Computed values

1. surface reaction CH3OH_ads → CH3_ads + OH_ads over Ru(10-11): harmonic transition-state theory on rev-vdW-DF2 (remark: this method missed its lab check on barriers) log10 of the forward rate coefficient in s⁻¹ at 200 °C -0.7, log10 of the forward rate coefficient in s⁻¹ at 300 °C 1.7, log10 of the forward rate coefficient in s⁻¹ at 400 °C 3.3, log10 of the reverse rate coefficient in s⁻¹ per surface site at 300 °C, for unit coverages of the reacting species -10.5, log10 of the reactive sticking probability at 300 °C -7.6
2. surface reaction Rh(CH2CHCH2)2_ads → Rh(CH2CHCH2)_ads + CH2CHCH2_ads over Rh(111): harmonic transition-state theory on optB88-vdW//rev-vdW-DF2 (remark: the same calculation in rev-vdW-DF2 missed its lab check on barriers) log10 of the forward rate coefficient in s⁻¹ at 200 °C 9.3, log10 of the forward rate coefficient in s⁻¹ at 300 °C 10.0, log10 of the forward rate coefficient in s⁻¹ at 400 °C 10.5, log10 of the reverse rate coefficient in s⁻¹ per surface site at 300 °C, for unit coverages of the reacting species 7.9
3. the reaction OH* → H* + O* on Co/Si-terminated CoSi(100) precovered with 15.4 Si per nm², 1.17 nm² cell: harmonic transition-state theory on r2SCAN+rVV10//rev-vdW-DF2 (remark: the same calculation in rev-vdW-DF2 missed its lab check on clean surfaces' barriers; the surface itself rearranges; the barrier may be too high, as the path starts above the reactants' lowest state; the slab's lower magnetic state isn't used) log10 of the forward rate coefficient in s⁻¹ at 200 °C 2.9, log10 of the forward rate coefficient in s⁻¹ at 300 °C 4.5, log10 of the forward rate coefficient in s⁻¹ at 400 °C 5.7
4. the reaction CHNH2* → NH2* + CH* on Al-terminated Al3Ti(110): harmonic transition-state theory on optB88-vdW//rev-vdW-DF2 (remark: the same calculation in rev-vdW-DF2 missed its lab check on barriers) log10 of the forward rate coefficient in s⁻¹ at 200 °C 8.7, log10 of the forward rate coefficient in s⁻¹ at 300 °C 9.6, log10 of the forward rate coefficient in s⁻¹ at 400 °C 10.2, log10 of the reverse rate coefficient in s⁻¹ per surface site at 300 °C, for unit coverages of the reacting species -2.3
5. the reaction N2* → 2 N* on Mo(110) precovered with 16.9 Si per nm², 1.12 nm² cell: harmonic transition-state theory on rev-vdW-DF2 (remark: this method missed its lab check on clean surfaces' barriers; the barrier may be too high, as the path starts above the reactants' lowest state; a lower path, on which other bonds change too, may exist) log10 of the forward rate coefficient in s⁻¹ at 200 °C -5.8, log10 of the forward rate coefficient in s⁻¹ at 300 °C -3.2, log10 of the forward rate coefficient in s⁻¹ at 400 °C -1.4, log10 of the reverse rate coefficient in s⁻¹ per surface site at 300 °C, for unit coverages of the reacting species -12.6, log10 of the reactive sticking probability at 300 °C -15.4
6. the reaction Mo(NH3)Br4* → MoBr4* + NH3* on Mo/N-terminated β-Mo2N(001): harmonic transition-state theory on optB88-vdW//rev-vdW-DF2 (remark: the same calculation in rev-vdW-DF2 missed its lab check on barriers; no saddle was found on the path) log10 of the forward rate coefficient in s⁻¹ at 200 °C 4.5, log10 of the forward rate coefficient in s⁻¹ at 300 °C 6.8, log10 of the forward rate coefficient in s⁻¹ at 400 °C 8.4
7. reaction Cu(dmap)2* → Cu(CH3N(CH3)CH2C(CH3)O)(dmap)* + H* on Al-terminated θ-CuAl2(001) precovered with 15.9 Al per nm², 1.83 nm² cell, dmap: 1-dimethylamino-2-propoxide: harmonic transition-state theory on rev-vdW-DF2 (remark: this method missed its lab check on clean surfaces' barriers; an adsorbed state may be short-lived; may be too fast, as any rise to the separated fragments isn't counted) log10 of the forward rate coefficient in s⁻¹ at 200 °C -1.1, log10 of the forward rate coefficient in s⁻¹ at 300 °C 1.4, log10 of the forward rate coefficient in s⁻¹ at 400 °C 3.1
8. surface reaction Co(CO)(NO)_ads → Co(NO)_ads + CO_ads at the Al/Co-terminated (110) surface of CoAl: harmonic transition-state theory on optB88-vdW//rev-vdW-DF2 (remark: the same calculation in rev-vdW-DF2 missed its lab check on barriers) log10 of the forward rate coefficient in s⁻¹ at 200 °C 11.1, log10 of the forward rate coefficient in s⁻¹ at 300 °C 11.7, log10 of the forward rate coefficient in s⁻¹ at 400 °C 12.1, log10 of the reverse rate coefficient in s⁻¹ per surface site at 300 °C, for unit coverages of the reacting species 9.5